Computed values

Q: What does r²SCAN give for MnCN2 (manganese carbodiimide) (P63/mmc, #194) (using the CoCN2 cell parameters)?
A: The magnetic moment per atom is 1.1 μ_B/atom.

Q: What does SCAN give for Rh3Ni (P63/mmc, #194) (at p = 8 GPa)?
A: The magnetic moment per atom is 0.7 μ_B/atom.

Q: What does HSE give for RuAgF6 (P-31c, #163) (at p = 10 GPa)?
A: The magnetic moment per atom is 0.4 μ_B/atom.

Task: estimate the r²SCAN+rVV10 result for Mn5Ta (P-62m).
Answer: magnetic moment per atom 2.9 μ_B/atom

Q: What does GGA-PBEsol give for VPt2Se5Te (P3m1, #156)?
A: The magnetic moment per atom is 0.2 μ_B/atom.

Q: What does r²SCAN give for MnAl (manganese aluminum) (Pm-3m, #221) (uniaxial [111] strain of -1.5%)?
A: The magnetic moment per atom is 1.6 μ_B/atom.

Q: What does HISS give for CoPdAu2In (P3m1, #156) (uniaxial [0001] strain of -1%)?
A: The magnetic moment per atom is 0.0 μ_B/atom.

Q: What does r²SCAN give for CrFe3PtNi (Pmm2, #25) (at p = 2.5 GPa) (remark: doubtful)?
A: The magnetic moment per atom is 1.0 μ_B/atom.

Q: What does mBEEF give for MnNi5 (P-62m, #189)?
A: The magnetic moment per atom is 1.2 μ_B/atom.

Q: What does r²SCAN give for CrPt4 (P-1, #2) (-2.4% equibiaxial strain in (100))?
A: The magnetic moment per atom is 0.0 μ_B/atom.

Q: What does N12-SX give for VSn2Se6 (C2/m, #12) (uniaxial [010] strain of +3%) (remark: doubtful: the k-mesh, or the interpolation on it, may be too coarse)?
A: The magnetic moment per atom is 0.1 μ_B/atom.

Experimentally, MnAlGe (Cu2Sb type, P4/nmm) has a saturation moment per atom of 0.567 μB.
Task: estimate the HSE result for MnAlGe (manganese aluminum germanide) (Pmmn, #59) (90° spin-spiral state).
Answer: magnetic moment per atom 0.0 μ_B/atom

Task: estimate the GGA-PBEsol result for Co7Pt (Fm-3m) (+2% biaxial strain in the (001) plane).
Answer: magnetic moment per atom 1.5 μ_B/atom

Q: What does optPBE-vdW give for NaRuBiSbO6 (R3, #146) (-1.2% equibiaxial strain in (0001))?
A: The magnetic moment per atom is 0.1 μ_B/atom.

Q: What does TASK give for Ti3Co5Al4 (Pmm2, #25) (+3% equibiaxial strain in (010)) (remark: doubtful)?
A: The magnetic moment per atom is 0.2 μ_B/atom.

Task: estimate the MS0 result for CrNi6Sn (P4/mmm).
Answer: magnetic moment per atom 0.7 μ_B/atom

Q: What does HSE12s give for Pd2CoNi4 (Imm2, #44) (using the Fe2CoNi4 cell parameters)?
A: The magnetic moment per atom is 0.9 μ_B/atom.

Task: estimate the HSE result for Ca2ScFe3O8 (Cm, #8) (using the Ca2ScIn3O8 cell parameters).
Answer: magnetic moment per atom 1.1 μ_B/atom

Q: What does GGA-PBEsol give for CoCuAuNi2 (P4mm)?
A: The magnetic moment per atom is 0.5 μ_B/atom.

Task: estimate the PBEsol+SOC result for Co7AuIn4 (P-6m2, #187).
Answer: magnetic moment per atom 0.8 μ_B/atom

Task: estimate the r²SCAN result for IrPt4Ag3 (P3m1, #156) (+0.5% equibiaxial strain in (0001)) (remark: doubtful).
Answer: magnetic moment per atom 0.2 μ_B/atom

Task: estimate the r²SCAN result for NaRhF6 (R-3) (-0.5% biaxial strain in the (0001) plane).
Answer: magnetic moment per atom 0.2 μ_B/atom

Task: estimate the r²SCAN result for RbCrS2 (C2/c, #15).
Answer: magnetic moment per atom 0.0 μ_B/atom

Task: estimate the GGA-PBEsol result for Cs2NaVClF5 (I4mm) (spins alternating (001) planes).
Answer: magnetic moment per atom 0.0 μ_B/atom

Q: What does GGA-PBEsol give for Ti2Co4GaAl (P4/mmm, #123)?
A: The magnetic moment per atom is 0.2 μ_B/atom.

Task: estimate the GGA-PBEsol result for Pt7Ni4 (P-1) (+2% biaxial strain in the (010) plane).
Answer: magnetic moment per atom 0.4 μ_B/atom

Experimentally, unstrained Fe0.5Ni0.5 (alloy, Fm-3m) has a saturation moment per atom of 1.56 μB (single crystal, 300 K, disordered, volume magnetization).
Q: What does r²SCAN-L give for FeNi (P4/mmm, #123) (using the FePt cell parameters)?
A: The magnetic moment per atom is 1.8 μ_B/atom.

Task: estimate the HSE result for C4H24Cl2N8NiO8Te4 (P-1, #2).
Answer: magnetic moment per atom 0.0 μ_B/atom

Q: What does HSE give for VSnS2Se2 (C2/m)?
A: The magnetic moment per atom is 0.2 μ_B/atom.

Task: estimate the r²SCAN result for Co2PdPtMn8 (C2/m, #12) (using the Co2PdPtNi8 cell parameters).
Answer: magnetic moment per atom 2.3 μ_B/atom

Task: estimate the r²SCAN result for CoNi2In4 (R-3m, #166).
Answer: magnetic moment per atom 0.3 μ_B/atom

Q: What does PBEsol+SOC give for BaNiTe2O8 (R-3, #148)?
A: The magnetic moment per atom is 0.2 μ_B/atom.